First-principles data

r²SCAN run on In₆Al₂PtO₈ (space group Fm-3m) finished: GH = 63.18 GPa, Young's modulus E in the Hill approximation = 165.9 GPa, elastic constant C11 = 266.4 GPa, elastic constant C12 = 88.48 GPa, elastic constant C44 = 50.09 GPa, Hill-averaged Poisson ratio = 0.313
mBEEF run on HfVTa₄Si₄ (space group P4/m) finished: cell volume per atom = 15.2 Å^3/atom